Task: estimate the r2SCAN on HSE06 geometries result for a Ru atom occupying a Ga lattice site (RuGa) in zinc-blende GaP (charge -1, spin 1, about C3v symmetry, nucleus: Ru with 4 P at 2.27 to 2.32 Å, part of the defect and with the most spin) (remark: transition-metal guests' couplings missed their lab check; the ground state is unsure; the orbital term is left out, and may be large).
Answer: A_iso(¹⁰¹Ru) 40.8 MHz and ¹⁰¹Ru anisotropic hyperfine constant b (A∥ = a + 2b) 15.5 MHz

Q: What does DD-PBE0 on HSE06 geometries give for Ru on Ti's site in rutile TiO2 (space group P42/mnm) (charge +1, spin 3/2, about D2h symmetry, nucleus: Ru with 6 O at 1.92 to 1.96 Å, part of the defect and with the most spin) (remark: transition-metal guests' couplings missed their lab check; the orbital term is left out, and may be large)?
A: The A_iso(¹⁰¹Ru) is 62.4 MHz and the ¹⁰¹Ru anisotropic hyperfine constant b (A∥ = a + 2b) is 1.15 MHz.

Q: What does DD-PBE0 on HSE06 geometries give for Ru in an interstitial position (Ru_i) in 4H-CSi (space group P6_3mc, No. 186) (4H polytype, charge +1, spin 1/2, about Cs symmetry, nucleus: Ru with 6 Si at 2.14 to 2.63 Å and 6 C at 2.19 to 2.35 Å, part of the defect and with the most spin) (remark: transition-metal guests' couplings missed their lab check; the orbital term is left out, and may be large)?
A: The A_iso(¹⁰¹Ru) is 46.0 MHz and the ¹⁰¹Ru anisotropic hyperfine constant b (A∥ = a + 2b) is -24.4 MHz.